{"formula": "hexagonal NaGeP", "sg": "#186", "xc": "r²SCAN+rVV10", "formation enthalpy [eV per atom]": -0.36}
{"formula": "triclinic Be4Si3GeP2Sb2As4", "sg": "#1", "xc": "r²SCAN", "formation enthalpy [eV per atom]": -0.18}
{"formula": "Mg2Pd3As2", "sg": "C2/m", "xc": "MACE-MPA-0 (machine-learned potential)", "remark": "doubtful: it relaxed to a cell whose proportions differ from the given one's by over 8%", "formation enthalpy [eV per atom]": -0.55}
{"formula": "Au4SiO4", "sg": "P42/n", "xc": "GGA-PBEsol", "remark": "doubtful: two programs disagree under PBEsol", "formation enthalpy [eV per atom]": -0.68}
{"formula": "monoclinic WMo2ReS8", "sg": "#8", "case": "sheet, 1 layer thick", "xc": "MACE-MPA-0 (machine-learned potential)", "remark": "doubtful: it includes the strain energy of another functional's geometry", "formation enthalpy [eV per atom]": -0.74}
{"formula": "triclinic Hf2Nb2TaTi3C8", "sg": "#1", "xc": "r²SCAN", "formation enthalpy [eV per atom]": -0.96}
{"formula": "orthorhombic Fe3Al2", "sg": "#43", "xc": "r²SCAN", "remark": "doubtful: it includes the strain energy of another functional's geometry", "formation enthalpy [eV per atom]": -0.15}
{"formula": "tetragonal Rb2InBr5", "sg": "#123", "xc": "GGA-PBEsol", "formation enthalpy [eV per atom]": -1.44}
{"formula": "rhombohedral TiSTe", "sg": "#166", "case": "sheet, 1 layer thick", "xc": "r²SCAN+D3(BJ)", "formation enthalpy [eV per atom]": -1.13}
{"formula": "MgO2", "sg": "Pa-3", "experimental value": "formation enthalpy = -148.9 kcal/mol, or -2.152 eV/atom (298 K)", "xc": "SevenNet-l3i5 (machine-learned potential)", "formation enthalpy [eV per atom]": -1.69}
{"formula": "trigonal Ba2Sr2Zn3F14", "sg": "#143", "xc": "GGA-PBEsol", "formation enthalpy [eV per atom]": -3.23}
{"formula": "Cs2GeBr3Cl2I", "sg": "Cm", "xc": "mBEEF", "formation enthalpy [eV per atom]": -1.39}
{"formula": "orthorhombic ZnSiSbAs", "sg": "#24", "xc": "HSE", "formation enthalpy [eV per atom]": -0.13}
{"formula": "MgCd3Te4", "sg": "P-43m", "xc": "r²SCAN", "formation enthalpy [eV per atom]": -0.69}
{"formula": "Co7Cu", "sg": "Imm2", "xc": "GGA-PBEsol", "formation enthalpy [eV per atom]": 0.05}
{"formula": "orthorhombic Fr2GeAs2", "sg": "#72", "xc": "r²SCAN", "formation enthalpy [eV per atom]": -0.51}
{"formula": "RbCdInCl6", "sg": "P312", "xc": "r²SCAN+SOC", "remark": "doubtful: it includes the strain energy of another functional's geometry", "formation enthalpy [eV per atom]": -1.61}
{"formula": "MgPSe3", "case": "sheet", "xc": "LDA", "formation enthalpy [eV per atom]": -0.57}
{"formula": "orthorhombic ordered CdS0.6Te0.4", "sg": "#44", "xc": "r²SCAN+D3(BJ)-ATM", "formation enthalpy [eV per atom]": -0.70}
{"formula": "monoclinic Sr3In2As4", "sg": "#12", "xc": "HSE", "formation enthalpy [eV per atom]": -0.95}
{"formula": "rhombohedral Ni2Sn3", "sg": "#167", "xc": "LDA", "formation enthalpy [eV per atom]": -0.10}
{"formula": "Ru8Si3Ge", "sg": "Pm", "xc": "PET-OMat-S (machine-learned potential)", "formation enthalpy [eV per atom]": -0.30}
{"formula": "monoclinic Ti3VC2N2", "sg": "#12", "xc": "mBEEF", "remark": "doubtful: it includes the strain energy of another functional's geometry", "formation enthalpy [eV per atom]": -1.24}
{"formula": "hexagonal Mo2SSe2Te", "sg": "#187", "xc": "MACE-MPA-0+D3(BJ) (machine-learned potential)", "formation enthalpy [eV per atom]": -0.63}
{"formula": "tetragonal MoSn5", "sg": "#140", "xc": "r²SCAN", "formation enthalpy [eV per atom]": 0.09}
{"formula": "BaSiO3", "sg": "R-3m", "experimental value": "BaSiO3 (P212121): formation enthalpy = -1623.6 kJ/mol, or -3.3655 eV/atom (298 K)", "xc": "PBEsol+D3", "remark": "doubtful: it includes the strain energy of another functional's geometry", "formation enthalpy [eV per atom]": -3.13}
{"formula": "Fe3N2", "sg": "Pnma", "xc": "GGA-PBEsol", "formation enthalpy [eV per atom]": -0.04}
{"formula": "HfMo2O8", "sg": "P-3m1", "xc": "LAK", "remark": "doubtful: it includes the strain energy of another functional's geometry", "formation enthalpy [eV per atom]": -2.71}
{"formula": "hexagonal MnNiSn", "sg": "#194", "xc": "MACE-MPA-0 (machine-learned potential)", "formation enthalpy [eV per atom]": -0.11}
{"formula": "tetragonal Nb4Ni3PtSi8", "sg": "#121", "xc": "GGA-PBEsol", "formation enthalpy [eV per atom]": -0.64}
{"formula": "monoclinic Hf2Se3", "sg": "#11", "xc": "GGA-PBEsol", "formation enthalpy [eV per atom]": -1.28}
{"formula": "Cd2Hg2S3Se", "sg": "Pm", "xc": "GGA-PBEsol", "formation enthalpy [eV per atom]": -0.39}